First-principles data

Crystal, Symmetry, Case, Theory, DOS near EF (about ±0.4 eV) [states/eV per atom]
BaAl2Sn2, P4/nmm, "neutral Sn-on-Al antisite (4-fold site), 30-atom cell", DFT-PBEsol, 0.380
BaMg6Ag2, P4/mmm, "neutral Ag vacancy, 36-atom cell", optB88-vdW, 0.520